Simulation summary

crystal; space group; system; theory; remark; result
diamond cubic Si; Fd-3m; complex formed by substitutional Se and a Ni interstitial defect, charge +1, spin 1/2, about Cs symmetry, nucleus: Se with 1 Ni at 2.43 Å and 4 Si at 2.46 to 2.68 Å, part of the defect, 2.49 Å from the atom with the most spin; r2SCAN on HSE06 geometries; probably depends on the cell's size; net spin on the atom (in its Voronoi cell) 0.043 electrons
cubic Y2O3; Ia-3; complex formed by F incorporated on the O sublattice and F incorporated on the O sublattice, charge -1, spin 1/2, about C1 symmetry, nucleus: Y with 6 O at 2.25 to 2.37 Å, 3.67 Å from the atom with the most spin; DFT-HSE06; -; "net spin on the atom (in its Voronoi cell) 0.127 electrons; net s spin on the atom (in its PAW sphere) 0.005 electrons; net p spin on the atom (in its PAW sphere) 0.021 electrons; net d spin on the atom (in its PAW sphere) 0.060 electrons; net f spin on the atom (in its PAW sphere) 0.004 electrons"
ordered Hf0.5Zr0.5O2; Pc; complex formed by Sr incorporated on the Hf sublattice and a H interstitial defect, polar orthorhombic phase, Hf and Zr in alternate (001) planes, charge 0, spin 1/2, about C1 symmetry, nucleus: Hf with 7 O at 2.03 to 2.25 Å, 2.09 Å from the atom with the most spin; DFT-HSE06; this charge is never the stable one; "net spin on the atom (in its Voronoi cell) -0.014 electrons; net s spin on the atom (in its PAW sphere) -0.001 electrons; net p spin on the atom (in its PAW sphere) -0.001 electrons; net d spin on the atom (in its PAW sphere) -0.013 electrons"
zinc-blende Si0.5Ge0.5; F-43m; Ag incorporated on the Si sublattice, an ordered alloy, charge -1, spin 1, about C3v symmetry, nucleus: Ag with 4 Ge at 2.44 to 2.51 Å, part of the defect and with the most spin; DD-PBE0 on HSE06 geometries; the ground state is unsure; net spin on the atom (in its Voronoi cell) 0.274 electrons
cubic GaAs; -; complex formed by Be incorporated on the Ga sublattice and a missing As atom, charge +1, spin 1/2, about Cs symmetry, nucleus: Ga with 4 As at 2.45 to 2.47 Å, 4.04 Å from the atom with the most spin; DD-PBE0 on HSE06 geometries; this charge is never the stable one; net spin on the atom (in its Voronoi cell) 0.018 electrons
rutile SnO2; -; complex formed by In incorporated on the Sn sublattice and Sb incorporated on the Sn sublattice, charge +1, spin 1/2, about Cs symmetry, nucleus: Sn with 6 O at 2.05 to 2.08 Å, 4.77 Å from the atom with the most spin, mean of 2 alike; DFT-HSE06; -; net spin on the atom (in its Voronoi cell) 0.000 electrons
HfO2; Pca21; complex formed by Ti incorporated on the Hf sublattice and an O self-interstitial, charge +1, spin 1/2, about C1 symmetry, nucleus: O with 1 Ti at 2.04 Å and 2 Hf at 2.04 to 2.17 Å, 2.43 Å from the atom with the most spin; r2SCAN on HSE06 geometries; "this charge is never the stable one; the electron may be partly the host's own"; net spin on the atom (in its Voronoi cell) 0.040 electrons
diamond-cubic Ge; Fd-3m; complex formed by substitutional In and substitutional S, at the measured lattice, charge 0, spin 1/2, about C3v symmetry, nucleus: Ge with 4 Ge at 2.45 Å, 7.93 Å from the atom with the most spin, mean of 6 alike; DD-PBE0 on HSE06 geometries; "the cell is far too small for this state; sensitive to the k-mesh"; net spin on the atom (in its Voronoi cell) 0.009 electrons